r2SCAN+rVV10 predicts that wurtzite-type Al0.67Sc0.33N doped with hafnium on 4.17% of the cation sites and carbon on 4.17% of the anion sites (stress-free, one quasi-random Al30Sc16Hf2C2N46 cell) has a mean Bader charge of N of -2.25 e.
hybrid DFT (HSE06) gives an O vacancy near the interface of SiO2 on the polar faces of 4H-SiC (model 3) (0.8 Å into the amorphous SiO2 from interface 1, the Si face, (0001), of 4H-SiC against SiO2, at a site bonded to 2 Si) (remark: one site in one model; the carrier is trapped on other atoms nearby; this method missed its lab check) an isotropic Si-29 hyperfine coupling of the atom with the most spin (charge state -1) of -479.9 MHz.